{"compound": "Al1 Cu2 Ga1 Te4", "space_group": "I-4", "system": "F_Te center", "method": "DFT-HSE06", "remark": "further charges may be stable", "trap level Et − Ev (1+/1-) [eV]": 0.69, "trap depth Ec − Et (1+/1-) [eV]": 0.90}
{"compound": "monoclinic ZrO₂", "space_group": "P2₁/c", "system": "(V_Zr + Hᵢ) complex", "method": "DFT-r2SCAN", "remark": "the host may rearrange around v_Zr–H_i(0)", "trap level Et − Ev (0/3-) [eV]": 1.00}
{"compound": "cubic ZnS", "system": "N_S center", "method": "DFT-HSE06", "remark": "further charges may be stable", "trap level Et − Ev (2+/1+) [eV]": 0.02, "trap depth Ec − Et (2+/1+) [eV]": 3.35, "trap level Et − Ev (1+/0) [eV]": 0.07, "trap depth Ec − Et (1+/0) [eV]": 3.30, "trap level Et − Ev (0/1-) [eV]": 0.33, "trap depth Ec − Et (0/1-) [eV]": 3.04}
{"compound": "Cu2 Mg1 S4 Si1", "space_group": "I-42m", "system": "V_S center", "method": "DD-RSH-CAM", "trap level Et − Ev (2+/0) [eV]": 0.96, "trap depth Ec − Et (2+/0) [eV]": 2.78, "trap level Et − Ev (0/1-) [eV]": 2.94, "trap depth Ec − Et (0/1-) [eV]": 0.80, "trap level Et − Ev (1-/2-) [eV]": 3.28, "trap depth Ec − Et (1-/2-) [eV]": 0.47}
{"compound": "S9 Sb8 Se3", "space_group": "P-1", "system": "Hᵢ center", "method": "DD-RSH-CAM", "trap level Et − Ev (1+/1-) [eV]": 1.16, "trap depth Ec − Et (1+/1-) [eV]": 0.50}
{"compound": "Li8N2Se", "space_group": "I41md", "system": "Li vacancy, site 4a at 0 0 0.42", "method": "DFT-HSE06", "remark": "further charges may be stable", "trap level Et − Ev (0/1-) [eV]": 0.58, "trap depth Ec − Et (0/1-) [eV]": 2.42}
{"compound": "Ba3Sr3Sb2N2", "space_group": "P63/mmc", "system": "C on Sb's site, site 2a at 0 0 0", "method": "DFT-HSE06", "trap level Et − Ev (1+/0) [eV]": 0.52, "trap depth Ec − Et (1+/0) [eV]": 0.83, "trap level Et − Ev (0/1-) [eV]": 0.85, "trap depth Ec − Et (0/1-) [eV]": 0.50}
{"compound": "Rb2 S4 Sr1 Th1", "space_group": "P2/m", "system": "Sr_Rb center, reduced coordinates (0.5, 0.5, 0), position 1e", "method": "DFT-HSE06", "remark": "further charges may be stable", "trap level Et − Ev (1+/0) [eV]": 3.09, "trap depth Ec − Et (1+/0) [eV]": 0.11}
{"compound": "monoclinic HfO2", "space_group": "P21/c", "system": "Ca on Hf's site next to Si on Hf's site", "method": "DFT-r2SCAN", "remark": "the host may rearrange around Ca_Hf–Si_Hf(0)", "trap level Et − Ev (0/2-) [eV]": 0.75}
{"compound": "H6 Na2 Pt1", "space_group": "Fm-3m", "system": "Ptᵢ center", "method": "r2SCAN with HSE06 band edges", "trap level Et − Ev (0/1-) [eV]": 3.99, "trap depth Ec − Et (0/1-) [eV]": 0.62, "trap level Et − Ev (1-/2-) [eV]": 4.46, "trap depth Ec − Et (1-/2-) [eV]": 0.15}
{"compound": "Ag2 Er1 Se4 Tb1", "space_group": "Cmm2", "system": "Zr_Er center", "method": "r2SCAN with HSE06 band edges", "remark": "further charges may be stable; 4f levels left out", "trap level Et − Ev (1+/0) [eV]": 1.21, "trap depth Ec − Et (1+/0) [eV]": 0.61}
{"compound": "orthorhombic GeS₂", "system": "As_Ge center, site at 0 0 0, multiplicity 8, Wyckoff letter a", "method": "DD-RSH-CAM", "trap level Et − Ev (1+/0) [eV]": 2.25, "trap depth Ec − Et (1+/0) [eV]": 2.12, "trap level Et − Ev (0/1-) [eV]": 2.61, "trap depth Ec − Et (0/1-) [eV]": 1.77}
{"compound": "BaMg2Bi2", "space_group": "P-3m1", "system": "Ba vacancy", "method": "DFT-HSE06", "trap level Et − Ev (0/1-) [eV]": 0.02, "trap depth Ec − Et (0/1-) [eV]": 1.10, "trap level Et − Ev (1-/2-) [eV]": 0.07, "trap depth Ec − Et (1-/2-) [eV]": 1.05}
{"compound": "beta-Si₃N₄", "system": "(C_N + Mg_Si) complex", "method": "PBE0", "remark": "C_N–Mg_Si(+3) can rearrange into a lower defect; C_N–Mg_Si can rearrange into a lower defect", "trap level Et − Ev (3+/2+) [eV]": 0.43}
{"compound": "CaMg3(CO3)4", "space_group": "R32", "system": "Ca vacancy", "method": "DFT-HSE06", "remark": "further charges may be stable", "trap level Et − Ev (1-/2-) [eV]": 1.32, "trap depth Ec − Et (1-/2-) [eV]": 5.71}
{"compound": "Na2 O2 Pd1", "space_group": "Immm", "system": "V_Na center", "method": "r2SCAN with HSE06 band edges", "remark": "further charges may be stable", "trap level Et − Ev (0/1-) [eV]": 0.79, "trap depth Ec − Et (0/1-) [eV]": 2.32}
{"compound": "CdIn4As4S", "space_group": "R3m", "system": "Cd on In's site, site 3a at 0 0 0.4", "method": "DFT-HSE06", "trap level Et − Ev (0/1-) [eV]": 0.04, "trap depth Ec − Et (0/1-) [eV]": 0.44}
{"compound": "GaAlN2", "space_group": "Pmc21", "system": "N on Ga's site", "method": "DFT-HSE06", "trap level Et − Ev (2+/1+) [eV]": 1.04, "trap depth Ec − Et (2+/1+) [eV]": 3.34, "trap level Et − Ev (1+/0) [eV]": 2.11, "trap depth Ec − Et (1+/0) [eV]": 2.26}
{"compound": "H1 O4 P1 Sn1", "space_group": "P2₁/c", "system": "S_O center, reduced coordinates (0.49, 0.08, 0.77), position 4e", "method": "r2SCAN+rVV10 with HSE06 band edges", "trap level Et − Ev (1+/0) [eV]": 1.40, "trap depth Ec − Et (1+/0) [eV]": 3.05}
{"compound": "alpha-TiNBr", "space_group": "Pmmn", "system": "S on N's site", "method": "DFT-HSE06", "remark": "further charges may be stable", "trap level Et − Ev (1+/0) [eV]": 1.59, "trap depth Ec − Et (1+/0) [eV]": 0.01}
{"compound": "CuPt-type InGaP₂", "system": "Pᵢ center", "method": "r2SCAN with HSE06 band edges", "trap level Et − Ev (1+/0) [eV]": 0.58, "trap depth Ec − Et (1+/0) [eV]": 0.90, "trap level Et − Ev (0/1-) [eV]": 1.08, "trap depth Ec − Et (0/1-) [eV]": 0.41}
{"compound": "2H-WSe₂", "system": "Sc_W center", "method": "DFT-HSE06", "remark": "further charges may be stable", "trap level Et − Ev (0/1-) [eV]": 0.46, "trap depth Ec − Et (0/1-) [eV]": 1.06, "trap level Et − Ev (1-/2-) [eV]": 0.90, "trap depth Ec − Et (1-/2-) [eV]": 0.62}
{"compound": "Br6 Ca1 Li1 Y1", "space_group": "P-31c", "system": "Tm_Ca center", "method": "r2SCAN+rVV10 with HSE06 band edges", "remark": "further charges may be stable; 4f levels left out", "trap level Et − Ev (1+/0) [eV]": 4.38, "trap depth Ec − Et (1+/0) [eV]": 0.83}
{"compound": "Bi3 La1 Te6", "space_group": "P2₁/m", "system": "Zr_La center", "method": "r2SCAN+rVV10 with HSE06 band edges", "trap level Et − Ev (1+/0) [eV]": 0.89, "trap depth Ec − Et (1+/0) [eV]": 0.24}
{"compound": "BaCuSF", "space_group": "P4/nmm", "system": "Pm on Cu's site", "method": "DFT-HSE06", "remark": "further charges may be stable; 4f levels left out", "trap level Et − Ev (2+/1+) [eV]": 1.64, "trap depth Ec − Et (2+/1+) [eV]": 1.12, "trap level Et − Ev (1+/0) [eV]": 2.12, "trap depth Ec − Et (1+/0) [eV]": 0.64, "trap level Et − Ev (0/2-) [eV]": 2.42, "trap depth Ec − Et (0/2-) [eV]": 0.35}
{"compound": "As1 Ca8 I4 P3", "space_group": "R-3m", "system": "V_As center", "method": "r2SCAN+rVV10 with HSE06 band edges", "remark": "further charges may be stable", "trap level Et − Ev (2+/1+) [eV]": 0.93, "trap depth Ec − Et (2+/1+) [eV]": 1.34}
{"compound": "B21 Cs1 Na8 O36", "space_group": "I-4", "system": "Si_B center, at (x, y, z) = (0.12, 0.77, 0.17), Wyckoff 8g", "method": "r2SCAN with HSE06 band edges", "trap level Et − Ev (1+/1-) [eV]": 5.54, "trap depth Ec − Et (1+/1-) [eV]": 1.02}
{"compound": "ScWN3", "space_group": "P21/m", "system": "interstitial H", "method": "DFT-HSE06", "trap level Et − Ev (1+/0) [eV]": 2.56, "trap depth Ec − Et (1+/0) [eV]": 0.03}
{"compound": "bixbyite In₂O₃", "system": "(Si_In + V_In) complex", "method": "PBE0", "remark": "the host may rearrange around Si_In–v_In(+2); the host may rearrange around Si_In–v_In(+1)", "trap level Et − Ev (2+/1+) [eV]": 1.04}
{"compound": "Sr4AlNbO8", "space_group": "P21/c", "system": "interstitial H", "method": "r2SCAN with HSE06 band edges", "trap level Et − Ev (1+/1-) [eV]": 3.75, "trap depth Ec − Et (1+/1-) [eV]": 0.86}
{"compound": "Bi1 In3 S4", "space_group": "Cc", "system": "Hᵢ center", "method": "DD-RSH-CAM", "trap level Et − Ev (1+/0) [eV]": 1.25, "trap depth Ec − Et (1+/0) [eV]": 0.01}
{"compound": "zinc-blende GaAs", "system": "W_Ga center", "method": "DD-RSH-CAM", "trap level Et − Ev (1+/0) [eV]": 1.02, "trap depth Ec − Et (1+/0) [eV]": 0.51, "trap level Et − Ev (0/1-) [eV]": 1.38, "trap depth Ec − Et (0/1-) [eV]": 0.15}